{"compound": "LaMn2O8Sr3", "space_group": "Amm2", "method": "r2SCAN+U", "log moment slope with log volume": 0.37, "hydrostatic bulk modulus [GPa]": 141}
{"compound": "Bi2La2PSc2", "space_group": "I4/mmm", "method": "r2SCAN+rVV10", "states at the Fermi level [per eV per atom]": 0.79}
{"compound": "Ba2NiRhSi2", "space_group": "P-4m2", "method": "r2SCAN+rVV10", "electrons per atom (filled shells, Ba 5p)": 6.0, "band centre from the Fermi level (filled shells, Ba 5p) [eV]": -13.99, "electrons per atom (filled shells, Ni 3d)": 8.9, "band centre from the Fermi level (filled shells, Ni 3d) [eV]": -2.43, "electrons per atom (filled shells, Rh 4d)": 8.4, "band centre from the Fermi level (filled shells, Rh 4d) [eV]": -3.43}
{"compound": "GeO5SrTi", "space_group": "C2/c", "method": "r2SCAN", "mean Bader basin volume (Sr) [Å³]": 16.2, "mean Bader basin volume (Ti) [Å³]": 6.9, "mean Bader basin volume (Ge) [Å³]": 7.8, "mean Bader basin volume (O) [Å³]": 14.2}
{"compound": "BiO8S2Tl", "space_group": "R-3", "method": "r2SCAN", "energy of formation [eV/atom]": -1.45}
{"compound": "double perovskite CuIrLa2O6", "space_group": "P-1", "method": "r2SCAN+U", "spin polarisation of current [%]": -100}
{"compound": "LaSi3Y", "space_group": "Cmcm", "method": "r2SCAN", "nearest neighbours (Si–Si) [Å]": 2.35, "nearest neighbours (Y–Si) [Å]": 2.93, "nearest neighbours (La–Si) [Å]": 3.17}
{"compound": "O5Ti4", "space_group": "I4/m", "method": "r2SCAN+U", "mean electron mass [m_e]": 1.10}
{"compound": "Ge2Pd5", "space_group": "C2/c", "method": "r2SCAN", "field gradient Vzz (Ge) [×10²¹ V/m²]": -5.81, "field gradient's asymmetry (Ge)": 0.47, "quadrupole coupling size (Ge) [MHz]": 27.6, "highest NQR line (Ge) [MHz]": 4.51}
{"compound": "NiSc2Sn6", "space_group": "Cmmm", "method": "r2SCAN", "volume [Å³/atom]": 22.4}
{"compound": "BiSb3Te4Y8", "space_group": "R-3m", "method": "r2SCAN+rVV10", "energy of formation [eV/atom]": -1.49}
{"compound": "Ga3Ge", "space_group": "Fm-3m", "method": "r2SCAN", "mean Bader charge (Ga) [e]": 0.08, "mean Bader charge (Ge) [e]": -0.24}
{"compound": "Au5PdSn8", "space_group": "I-4", "method": "r2SCAN", "states at the Fermi level [per eV per atom]": 0.38}
{"compound": "ordered ZrFeIrGa0.5Al0.5", "space_group": "P-4m2", "method": "r2SCAN", "mean Bader charge (Zr) [e]": 1.57, "mean Bader charge (Fe) [e]": -0.18, "mean Bader charge (Ir) [e]": -2.28, "mean Bader charge (Ga) [e]": 0.11, "mean Bader charge (Al) [e]": 1.69}
{"compound": "Y2PdPt", "space_group": "P4/mmm", "method": "r2SCAN", "resistivity times mean free path along worst axis [×10⁻¹⁶ Ω m²]": 9.62}
{"compound": "GeI2TbTm", "space_group": "P3m1", "method": "r2SCAN+rVV10 shifted to the HSE06 gap", "refractive index at 589 nm (across c)": 2.74, "refractive index at 589 nm (along c)": 3.21}
{"compound": "Al4AuGa3Sr2", "space_group": "P-4m2", "method": "r2SCAN", "unscreened plasma energy of free electrons [eV]": 4.45, "least unscreened plasma energy over polarisations [eV]": 2.05, "lowest plasmon [eV]": 12.91, "sunlight absorbed by an opaque piece [%]": 41, "daylight through a 10 nm film [%]": 17, "width of hyperbolic range [eV]": 0.00}
{"compound": "AcZnPuO6", "space_group": "P312", "method": "r2SCAN+U", "net moment [μB/atom]": 0.11}
{"compound": "Pd4PtSr", "space_group": "Cmmm", "method": "r2SCAN", "unscreened plasma energy of free electrons [eV]": 4.80, "least unscreened plasma energy over polarisations [eV]": 4.02, "lowest plasmon [eV]": 7.57, "plasmonic quality −ε1/ε2 at 633 nm": 0.47, "sunlight absorbed by an opaque piece [%]": 35, "daylight through a 10 nm film [%]": 25}
{"compound": "C12H24MnN6O8", "space_group": "P-1", "method": "r2SCAN+rVV10", "magnetisation [T]": 0.13}
{"compound": "Cl6MoNaRb2", "space_group": "Fm-3m", "method": "r2SCAN+U+rVV10", "nearest neighbours (Mo–Cl) [Å]": 2.46, "nearest neighbours (Na–Cl) [Å]": 2.66, "nearest neighbours (Rb–Cl) [Å]": 3.62}
{"compound": "yttrium aluminum gallium garnet (Al2Ga3O12Y3)", "method": "r2SCAN", "mean electron mass [m_e]": 0.41}
{"compound": "BiCmBr6", "space_group": "C2", "method": "r2SCAN+rVV10", "electrons per atom (filled shells, Br 4p)": 5.3, "band centre from the valence band top (filled shells, Br 4p) [eV]": -1.49}
{"compound": "Ir2O6Rh", "space_group": "P321", "method": "r2SCAN", "states at the Fermi level [per eV per atom]": 0.48}